Simulation summary

rev-vdW-DF2 run on a 4-layer stack of WSe2 in AbA CaC AbA BcB stacking, sites lettered from the bottom, anions in capitals (remark: not checked against measurements) finished: theoretical band-gap energy = 1.1 eV
r2SCAN+rVV10//rev-vdW-DF2 run on reaction Ru(chd)(CO)3* → Ru(CO)3* + chd* on Ru(0001) precovered with 7.5 NH per nm², 1.59 nm² cell, chd: 1,3-cyclohexadiene (remark: the same calculation in rev-vdW-DF2 missed its lab check on clean surfaces' barriers; only an estimate, as no saddle converged) finished: forward barrier E_a,fwd, referenced to the adsorbed reactant = 2.08 eV, transition-state energy relative to the gas-phase reactant = -1.52 eV
r2SCAN+rVV10 run on α-cristobalite SiO2(101) with 4.9 single silanols per nm², etch step (*O)2(*S)SiF + H(g) → (*O)(*S)SiF• + *OH (H• breaking the Si-O back bond, from the O side; S in place of one of the site's O neighbours), 1.63 nm² cell finished: oxygen-hydrogen distance in the transition-state geometry, for the bond that forms = 1.20 Å, r(Si-O) at the TS, bond broken = 1.77 Å, lower bound on the magnitude of the transition-state imaginary frequency = 1263 cm⁻¹
PBEsol run on wurtzite-type Al0.67Sc0.33N with yttrium substituted on 12.5% of the cation sites, fully relaxed, single Al26Sc16Y6N48 SQS finished: c-axis longitudinal speed of sound under open-circuit conditions = 7.77 km s⁻¹
r2SCAN+rVV10 run on free-standing HfO2 slab (parent phase: cubic Fm-3m, orientation: (111), cation layers: 5), H2O coverage of 4 per 44 Å² on each side (remark: not checked against measurements; the film left that phase as it relaxed, and what it became depends on the search; some molecules are loosely bound and turn easily; sensitive to the arrangement of H) finished: mean bond distance from O to its 3 nearest-neighbor cations at the surface where the vacuum level is higher = 2.12 Å, average partial charge (Bader) of O with cation coordination number 3 at the higher-vacuum-level termination = -1.31 e, mean bond distance from O to its 4 nearest-neighbor cations at the surface where the vacuum level is higher = 2.19 Å, average partial charge (Bader) of O with cation coordination number 4 at the higher-vacuum-level termination = -1.34 e, mean bond distance of OH attached to 1 cation on the side with the higher vacuum level = 2.10 Å, ⟨q_Bader⟩ for OH coordinated by 1 cation on the higher-E_vac surface = -0.68 e
HSE06 ΔSCF run on HfO2 on In3GaZn2O8 (both amorphous), Zn atom (bonded to 3 O at 1.90 to 1.98 Å and 1 F at 1.99 Å; bonded to the added F; 1.4 Å into the amorphous In3GaZn2O8 from the interface) at an O vacancy with added F (charge +1; 0.6 Å into the amorphous In3GaZn2O8 from the interface) in a stack (remark: atoms' shifts narrowly missed their lab check; one small model of the interface; includes a wider rearrangement of the stack) finished: Zn 2p core-level shift (CLS) referenced to the same atom in the defect-free cell = 0.73 eV
r2SCAN run on beta-Si3N4 in P63/m, Mg on Si's site next to O on N's site, charge -1, on the N site with 3 Si at 1.73 Å finished: Si Bader charge averaged over 2 atoms located 3.1 Å from the center of the defect = 3.09 e, N Bader charge averaged over 2 atoms located 3.4 Å from the center of the defect = -2.32 e, Bader partial charge q on one silicon atom lying 3.5 Å from the defect center = 3.09 e, Bader partial charge q on one nitrogen atom lying 3.6 Å from the defect center = -2.32 e, Si Bader charge averaged over 2 atoms located 3.7 Å from the center of the defect = 3.08 e
r2SCAN+rVV10//rev-vdW-DF2 run on AlI2 adsorbed on the Al/Ir termination of IrAl(110) (remark: the same calculation in rev-vdW-DF2 missed its lab check; some starts fell apart, so it may be short-lived) finished: formation energy with Al(s), HI(g) and H2(g) as reference states = -4.52 eV